First-principles data

- CuZnGa3 in C2/m, No. 12: r2SCAN meta-GGA plasma energy 8.22 eV, Fermi velocity vF (rms) 11.7 ×10⁵ m/s, resistivity–mean free path product (ρλ) 8.88 ×10⁻¹⁶ Ω m², min. plasma freq. 7.25 eV, maximum plasma frequency 8.72 eV, ρ0λ along the best axis 7.77 ×10⁻¹⁶ Ω m²
- SrLaPd4In2 in P-6m2, No. 187: r2SCAN meta-GGA plasma energy 4.86 eV, Fermi velocity vF (rms) 6.68 ×10⁵ m/s, resistivity–mean free path product (ρλ) 14.6 ×10⁻¹⁶ Ω m², min. plasma freq. 3.33 eV, maximum plasma frequency 5.46 eV, ρ0λ along the best axis 11.6 ×10⁻¹⁶ Ω m²
- NiPtTe3 in R-3m, No. 166: r2SCAN+rVV10 plasma energy 3.37 eV, Fermi velocity vF (rms) 5.16 ×10⁵ m/s, resistivity–mean free path product (ρλ) 23.4 ×10⁻¹⁶ Ω m², min. plasma freq. 2.09 eV, maximum plasma frequency 3.85 eV, ρ0λ along the best axis 18.3 ×10⁻¹⁶ Ω m²
- ScAg5Zn6 in Immm: r2SCAN meta-GGA plasma energy 4.97 eV, Fermi velocity vF (rms) 6.78 ×10⁵ m/s, resistivity–mean free path product (ρλ) 14.3 ×10⁻¹⁶ Ω m², min. plasma freq. 4.57 eV, maximum plasma frequency 5.60 eV, ρ0λ along the best axis 12.1 ×10⁻¹⁶ Ω m²